First-principles data

Calculations on MnBeCl4 (space group No. 82) with r2SCAN+U yield an E_f of -1.59 eV atom⁻¹. Calculations on Al2SrS4 (space group No. 82) with HSEsol yield a calculated minimum direct band gap of 4.95 eV, a ρ of 2.71 g cm⁻³ and a decomposition energy ΔE_d (compound minus competing phases) of 64 meV per atom. With HSE06, we obtain for TaLu2RbO6 (space group No. 8) a calculated band gap E_g of 5.74 eV. Calculations on TcMnI3Br3 (space group No. 1) with r2SCAN+U yield a calculated band gap E_g of 1.16 eV.